Crystal	Symmetry	Functional	Result
Mg6Zn5In	No. 10	DFT-r2SCAN	free-carrier plasma frequency 8.23 eV; root mean square (RMS) electron velocity on the Fermi surface 12.6 ×10⁵ m/s; λ × ρ0 9.51 ×10⁻¹⁶ Ω m²; lowest plasma frequency ωp 8.04 eV; ωp,max 8.39 eV; figure of merit ρλ along the optimal transport axis 9.19 ×10⁻¹⁶ Ω m²
Ga(PHS3)(SH)	No. 1	r2SCAN+rVV10	enthalpy of formation -0.32 eV per atom
PdCr(NH3)4O4	No. 141	r2SCAN+rVV10	number of 4d electrons per palladium atom in filled states 8.7; palladium 4d band centre (filled states only, valence band top at zero) -1.00 eV; number of 3d electrons per chromium atom in filled states 3.9; chromium 3d band centre (filled states only, valence band top at zero) -3.85 eV; number of 2p electrons per oxygen atom in filled states 4.7; oxygen 2p band centre (filled states only, valence band top at zero) -2.35 eV
changoite (Na2Zn(SO4)2·4H2O)	-	DFT-r2SCAN	stiffness coefficient c44 21.9 GPa; stiffness coefficient c55 20.8 GPa; stiffness coefficient c66 29.0 GPa; stiffness coefficient c15 -1.9 GPa; stiffness coefficient c25 -1.6 GPa; stiffness coefficient c35 2.7 GPa
LaIr2Sn2	P4/nmm	DFT-r2SCAN	average imaginary part of the interband relative permittivity (800–2500 nm) 33
Na5PuO6	No. 12	DFT-r2SCAN	Nv at 300 K 2.9e+20 cm⁻³; separation of the two highest valence bands in the VBM spin channel 0.07 eV; absolute VBM↑–VBM↓ separation 0.13 eV
C7H16ClNO4	No. 4	r2SCAN+rVV10	bulk modulus B 20 GPa
Hf3NbC4	Cmmm	DFT-r2SCAN	real part of the dielectric function at 633 nm 9.5; imaginary permittivity ε″ at 633 nm 9.6
CdReO4I	No. 12	r2SCAN shifted to the HSE06 gap	b-axis refractive index at 589 nm 1.93; refractive index at 589 nm for light polarized at 60° to a 2.01; 589 nm refractive index for polarization 30° off the c-axis 2.05
LaMn2C2	No. 139	DFT-r2SCAN	logarithmic volume derivative of the magnetic moment 1.31; incompressibility K 141 GPa
Sr8In3	No. 2	DFT-r2SCAN	density of states at the Fermi level 0.21 per eV per atom
Rb2LaNb2O7Cl	No. 123	DFT-r2SCAN	magnitude of e²qQ/h at the La site 20.4 MHz; max. NQR freq. (La) 4.37 MHz; main component Vzz of the EFG tensor at Nb -4.30 ×10²¹ V/m²; ηQ(Nb) 0.00; magnitude of e²qQ/h at the Nb site 33.3 MHz; max. NQR freq. (Nb) 5.55 MHz